compound	symmetry	case	theory	calculated energy gap [eV]
GaMoZr4	P4/mcc, #124	-	r2SCAN meta-GGA	0.00
Ba4O10Zr3	I4/mmm, #139	at 4 GPa	DFT (PBEsol)	3.19